Simulation summary

- K2US4 [I4/mmm]: DFT (r2SCAN) bulk modulus 34 GPa
- Zr3S4 [No. 221]: DFT (r2SCAN) formation energy -1.7 eV per atom
- ordered CdSb0.25P0.75 [No. 4]: r2SCAN+rVV10 magnetic moment 0.0 μB per atom
- ZrSnO4 [No. 109]: DFT (r2SCAN) volume 13 Å³ per atom
- LiFeO2 [Pna21]: r2SCAN+U shear modulus 41 GPa, Young's modulus 106 GPa
- LiMgAuAl2O5 [No. 11]: r2SCAN with independent particles and HSE06's gap, at 589 nm birefringence at 589 nm, if that lies below the direct gap 0.406, refractive index at 589 nm, if that lies below the direct gap 2.31
- Be3CoSe4 [No. 215], temperature: 300: hybrid DFT (HSE06) share of the heat-carrying phonons' scattering that is by four-phonon collisions at 300 K by the Boltzmann equation in HSE06 6.1 %, free path beyond which half of the heat is carried at 300 K by the Boltzmann equation in HSE06 160.3 nm
- orthorhombic zinc germanium nitride (110) surface: r2SCAN+rVV10 surface energy 2.0 J/m²
- PtTe4 [C2/m]: r2SCAN+rVV10 formation energy -0.2 eV per atom
- OsSi2 (osmium disilicide) [No. 64]: a learned potential, at 300 K with vibrations, on a structure that the potential relaxed and DFT didn't volume at 300 K with vibrations by a learned potential 14.10 Å³ per atom
- GeSi2O6 [No. 5]: hybrid DFT (HSE06) computed band gap 6.1 eV
- SbP [Pnma], temperature: 600, bands: hse06, carriers: electrons, doping: 19: AMSET without the carriers' screening of phonons (r2SCAN's bands fitted to HSE06's, with spin-orbit coupling) rate at which polar phonons scatter electrons in the pure crystal at 600 K 12.4 per ps, Seebeck coefficient with 10¹⁹ electrons per cm³ at 600 K by AMSET -259 μV/K
- RbSbSiO5 [Pna21]: a switching path (energies and Berry phases in r2SCAN) ideal switching field 8.4 MV/cm
- Be3SeS2 [No. 36]: hybrid DFT (HSE06) computed least direct gap 4.40 eV, computed band gap with spin-orbit coupling 4.32 eV, density 3.10 g/cm³, energy above competing phases 15 meV/atom
- Si3P4 [C2/m]: DFT (r2SCAN) density 2.04 g/cm³, cohesive energy 4.06 eV/atom
- Fe3Al4Si [No. 123]: DFT (r2SCAN) formation energy -0.2 eV per atom
- La2MgSiO6 [No. 148]: DFT-PBEsol formation energy -3.3 eV per atom
- Sn2OF2 [No. 12]: hybrid DFT (HSE06) magnetic moment 0.0 μB per atom
- AlP (aluminum phosphide) [No. 136], temperature: 300: r2SCAN+rVV10 lattice thermal conductivity along c at 300 K by the Boltzmann equation in r2SCAN 67.14 W/(m K); vs lab value: AlP (zincblende, F-43m): thermal conductivity 0.9 W/(cm K)
- orthorhombic calcium hafnate [No. 62]: hybrid DFT (HSE06) computed least direct gap 6.15 eV
- Sr4PtAs2 [No. 122], temperature: 600, bands: hse06, carriers: electrons, doping: 19: phonons at Γ and the response to a field (r2SCAN) static permittivity, as AMSET was given it 24.0, polar phonon's effective energy 17 meV
- Mg3FeAlGeO8 [No. 160]: r2SCAN+U volume 10 Å³ per atom
- CSe2 (carbon diselenide) [No. 64], (201) face: r2SCAN+rVV10 surface energy 0.1 J/m²
- Mn2PtO6 [Pbcn]: r2SCAN+U largest atomic moment 2.57 μB, magnetisation 0.00 T, lead of parallel spins over the best other order -9 meV per magnetic atom
- CaTa2O4 [No. 58]: hybrid DFT (HSE06) computed band gap 1.9 eV
- RbKSi6As6 [No. 26]: r2SCAN+rVV10 volume 25 Å³ per atom
- Li2Cu4TiWTe8 [No. 119], carriers: holes, per-atom: 0.1: DFT (r2SCAN) superconducting temperature with 0.1 holes per atom in r2SCAN 3.1 K, superconducting temperature by anisotropic theory with 0.1 holes per atom in r2SCAN 3.0 K, electron-phonon coupling λ with 0.1 holes per atom in r2SCAN 0.82, logarithmic mean energy of the phonons that couple with 0.1 holes per atom in r2SCAN 5.9 meV
- BiP [R3m]: hybrid DFT (HSE06) (remark: without spin-orbit coupling) computed band gap 0.2 eV
- PoSe2 [No. 164]: optB86b-vdW formation energy -0.1 eV per atom
- ordered GeTe0.75Se0.25 [No. 166]: r2SCAN+rVV10 lattice thermal conductivity in its best direction at 300 K by the Boltzmann equation in r2SCAN 4.58 W/(m K)
- C40 VSi2 [P6222]: DFT (r2SCAN) formation energy -0.5 eV per atom; vs lab value: formation enthalpy -30 kcal/mol (298 K)
- La2NiOs3 [R-3m]: r2SCAN, with independent particles film's extinction coefficient k at 248 nm 2.94, film's refractive index n at 248 nm 1.90